Task: estimate the DFT-r2SCAN result for a Zn atom (bonded to 4 O; 3.17 Å from the defect) at an O vacancy (charge 0; the missing O was bonded to 2 In and 2 Zn; nearest metals Zn at 1.7 Å, In at 1.9 Å, In at 2.1 Å, Zn at 2.6 Å and Zn at 3.2 Å) in amorphous InGaZnO$_4$ quenched at 270 K/ps (remark: such values missed their lab check; a learned potential made the glass).
Answer: ⁶⁷Zn C_Q 32.4 MHz and quadrupolar asymmetry parameter η$_Q$ 0.88